Calculated properties

orthorhombic Co1 Fe4 Mn1 Si2 (Pmm2) | DFT-r2SCAN | highest magnetic moment on any atom 2.85 μB | volume magnetization μ0M 0.00 T | abs((N_↑ − N_↓)/(N_↑ + N_↓)) at EF 0.0 % | energy change from FM to the most stable non-FM ordering -7.9 meV per magnetic atom
rhombohedral scandium orthoaluminate (R3c), temperature: 300 | Boltzmann equation in PET-MAD, on a structure that the potential relaxed and DFT didn't | MLIP-BTE ⟨κ_lat⟩ at 300 K 13.84 W/m-K | κph at 300 K along the most thermally conductive direction, from the BTE using a machine learning potential (MLP) 14.32 W/m-K | lowest principal lattice thermal conductivity (LTC) at 300 K from a phonon BTE calculation with a machine learning potential (MLP) 12.89 W/m-K | ratio of largest to smallest principal lattice thermal conductivity at 300 K from the phonon Boltzmann equation with a machine-learnt potential 1.11 | directionally averaged lattice thermal conductivity κL of the isotopically pure crystal at 300 K from the phonon BTE with an ML potential 13.85 W/m-K | mean relative phonon linewidth at 300 K (BTE, machine-learning potential) 1.4 %
rhombohedral Bi4 S1 Te2 (R-3m) | r2SCAN+rVV10 | ΔHf -0.2 eV per atom
CuHg4 (Im-3m) | DFT-r2SCAN | ΔHf 0.0 eV per atom
Li2TiWO6 (R3) | DFT-r2SCAN | density ρ 5.41 g cm⁻³ | energy relative to competing phases 21 meV per atom | crystal binding energy relative to isolated atoms 5.96 eV per atom
Na3LuTiO5 (P1) | DFT-HSE06 | static dielectric constant κ 19
trigonal In4 Nb2 O7 (P-3m1) | G0W0 with spin-orbit coupling | calculated band-gap energy 1.8 eV
cubic rubidium magnesium trifluoride | DFT-r2SCAN (remark: without LO-TO splitting) | highest optical phonon frequency at Γ 405 cm^-1
monoclinic lutetium disilicate (C2/m) | DFT-r2SCAN (remark: without LO-TO splitting) | highest optical phonon frequency at Γ 1106 cm^-1
tetragonal C1 S3 Y4 (I4/mmm) | DFT-r2SCAN | calculated band-gap energy 0.0 eV
trigonal Al2 Lu1 Si2 (P-3m1) | DFT-PBEsol | resistivity ρ at 300 K 12 μΩ cm
RbInH3 (Pm-3m) | DFT-r2SCAN | atomic volume 16 Å³ per atom